Simulation summary

At the r²SCAN level, Fe$_{3}$Pt$_{2}$Ni$_{3}$ (space group R3m) shows a mean density of states in a window of roughly ±0.2 eV centred on E$_{F}$ of 0.909 states/eV per atom, a near-E$_{F}$ spin polarization of -66.36 % and a largest on-site spin moment of 3.122 μB.
At the TPSS level, MoP (space group P6$_{3}$/mmc) (biaxial ε$_{∥}$ = -1%, (0001) plane) shows a mean density of states in a window of roughly ±0.2 eV centred on E$_{F}$ of 0.423 states/eV per atom and an average electron speed at the Fermi level of 5.960 10⁵ m/s.
According to r²SCAN+rVV10, HfVSi (space group P-62m) has a mean density of states in a window of roughly ±0.2 eV centred on E$_{F}$ of 0.920 states/eV per atom, a near-E$_{F}$ spin polarization of 37.64 % and a largest on-site spin moment of 1.217 μB.
According to r²SCAN, V$_{4}$MnRu (space group P4/mmm) (applied [100]–[001] shear of +1.5%) has a mean density of states in a window of roughly ±0.2 eV centred on E$_{F}$ of 0.569 states/eV per atom, a strain energy per atom of 0.870 meV per atom and a τ of 1.475 GPa.
At the r²SCAN-L level, ScAg$_{4}$Sn (space group F$\bar{4}$3m) shows a mean density of states in a window of roughly ±0.2 eV centred on E$_{F}$ of 0.718 states/eV per atom.
At the WC level, TaFeGa$_{5}$ (space group P4/mmm) shows a mean density of states in a window of roughly ±0.2 eV centred on E$_{F}$ of 0.525 states/eV per atom.
According to LDA, VTe$_{3}$ (space group Cmcm) (at 2 GPa) has a mean density of states in a window of roughly ±0.2 eV centred on E$_{F}$ of 0.496 states/eV per atom.
According to r²SCAN+SOC, TiMoSe4 (space group Cm) has a mean density of states in a window of roughly ±0.2 eV centred on E$_{F}$ of 0.543 states/eV per atom.
According to PBEsol, TlInSe (space group C2/m) has a mean density of states in a window of roughly ±0.2 eV centred on E$_{F}$ of 0.236 states/eV per atom.
At the LDA level, Sc$_{2}$Bi$_{2}$TeSe (space group P4mm) (biaxial ε$_{∥}$ = +2%, (100) plane) shows a mean density of states in a window of roughly ±0.2 eV centred on E$_{F}$ of 0.159 states/eV per atom.
According to PBEsol, Sn$_{3}$NbN (space group Pm$\bar{3}$m) has a mean density of states in a window of roughly ±0.2 eV centred on E$_{F}$ of 0.680 states/eV per atom.
At the r²SCAN level, Ni$_{2}$CuSn$_{4}$ (space group R$\bar{3}$m) (biaxial ε$_{∥}$ = -1%, (0001) plane) shows a mean density of states in a window of roughly ±0.2 eV centred on E$_{F}$ of 0.327 states/eV per atom, a strain energy per atom of 2.128 meV per atom and an average of the two in-plane principal stresses (tension taken as positive) of -1.784 GPa.
At the GAM level, Y$_{4}$NO$_{3}$ (space group Pm$\bar{3}$m) shows a mean density of states in a window of roughly ±0.2 eV centred on E$_{F}$ of 0.346 states/eV per atom, a shear modulus (VRH average) of 85.70 GPa, a modulus of elasticity (Hill average) of 212.2 GPa, an elastic constant C$_{11}$ of 273.5 GPa, an elastic constant C$_{12}$ of 65.78 GPa and an elastic constant C$_{44}$ of 75.36 GPa.
According to PBEsol, Ni$_{8}$FeCo (space group Cmmm) (with the lattice vectors of Rh$_{8}$FeCo) has a mean density of states in a window of roughly ±0.2 eV centred on E$_{F}$ of 1.604 states/eV per atom, a near-E$_{F}$ spin polarization of -78.67 % and a largest on-site spin moment of 2.952 μB.
According to r²SCAN, LaPd$_{2}$ (space group Fd$\bar{3}$m) (with the lattice vectors of YbPd$_{2}$) (remark: doubtful: two programs disagree under PBEsol) has a mean density of states in a window of roughly ±0.2 eV centred on E$_{F}$ of 0.516 states/eV per atom.
At the WC level, Mg$_{2}$TiHg (space group P4/mmm) shows a mean density of states in a window of roughly ±0.2 eV centred on E$_{F}$ of 0.890 states/eV per atom and an average electron speed at the Fermi level of 3.242 10⁵ m/s.
At the HSE06 level, Hf$_{2}$InN (space group R$\bar{3}$m) shows a mean density of states in a window of roughly ±0.2 eV centred on E$_{F}$ of 0.290 states/eV per atom.
According to PBEsol+U, Ca$_{3}$CuN$_{2}$O (space group P4/mmm) (+2% uniaxial deformation along [001]) has a mean density of states in a window of roughly ±0.2 eV centred on E$_{F}$ of 0.520 states/eV per atom.
At the LDA+SOC level, RhAl$_{2}$Cu$_{2}$ (space group P4/m) shows a mean density of states in a window of roughly ±0.2 eV centred on E$_{F}$ of 0.400 states/eV per atom.
According to r²SCAN, Na$_{2}$NbBr$_{4}$I$_{2}$ (space group I4/mmm) has a mean density of states in a window of roughly ±0.2 eV centred on E$_{F}$ of 0.899 states/eV per atom.
According to v2-sregTM, A15 Nb3Sn (space group Pm-3n) has a mean density of states in a window of roughly ±0.2 eV centred on E$_{F}$ of 1.499 states/eV per atom.
According to AM05, ScMnNi4 (space group F-43m) has a mean density of states in a window of roughly ±0.2 eV centred on E$_{F}$ of 0.891 states/eV per atom, a near-E$_{F}$ spin polarization of -45.73 % and a largest on-site spin moment of 3.853 μB.
According to r²SCAN, NbWGe$_{2}$Si$_{2}$ (space group C2/m) (biaxial ε$_{∥}$ = +0.8%, (001) plane) has a mean density of states in a window of roughly ±0.2 eV centred on E$_{F}$ of 0.240 states/eV per atom, a strain energy per atom of 2.186 meV per atom and an average of the two in-plane principal stresses (tension taken as positive) of 3.184 GPa.
According to r²SCAN, Ba$_{2}$CuAsBi (space group Cmc2$_{1}$) has a mean density of states in a window of roughly ±0.2 eV centred on E$_{F}$ of 0.523 states/eV per atom.
At the PBEsol level, Co5CuAl4 (space group P4/mmm) (at 5 GPa) shows a mean density of states in a window of roughly ±0.2 eV centred on E$_{F}$ of 0.666 states/eV per atom, a near-E$_{F}$ spin polarization of -34.47 % and a largest on-site spin moment of 0.343 μB.
According to rMS-RPBEl, V$_{3}$Cr$_{5}$ (space group P4/mmm) (biaxial ε$_{∥}$ = +2%, (110) plane) has a mean density of states in a window of roughly ±0.2 eV centred on E$_{F}$ of 0.625 states/eV per atom.
At the WC level, TiAgZn2 (space group Fm-3m) shows a mean density of states in a window of roughly ±0.2 eV centred on E$_{F}$ of 0.624 states/eV per atom and an average electron speed at the Fermi level of 3.364 10⁵ m/s.
At the HSE06 level, Ti$_{4}$NiAl$_{5}$ (space group P4/mmm) shows a mean density of states in a window of roughly ±0.2 eV centred on E$_{F}$ of 0.457 states/eV per atom.
According to r²SCAN, CaPd$_{2}$SiP (space group I4mm) (+1% strain along the [100] axis, no transverse cell relaxation) has a mean density of states in a window of roughly ±0.2 eV centred on E$_{F}$ of 0.415 states/eV per atom, a strain energy per atom of 0.930 meV per atom and a uniaxial stress (tension positive) of 1.838 GPa.
According to LDA, Ba$_{2}$IrPtSe$_{6}$ (space group Fm$\bar{3}$m) (at 6 GPa) has a mean density of states in a window of roughly ±0.2 eV centred on E$_{F}$ of 1.018 states/eV per atom.
At the r²SCAN level, Rh$_{2}$Cu$_{7}$ (space group Fmmm) (with the lattice vectors of Rh$_{2}$Pt$_{7}$) shows a mean density of states in a window of roughly ±0.2 eV centred on E$_{F}$ of 0.825 states/eV per atom.
According to PBEsol, Ta$_{2}$CoPt$_{2}$CuAl$_{2}$ (space group P$\bar{4}$m2) has a mean density of states in a window of roughly ±0.2 eV centred on E$_{F}$ of 0.535 states/eV per atom, a near-E$_{F}$ spin polarization of -29.92 % and a largest on-site spin moment of 0.869 μB.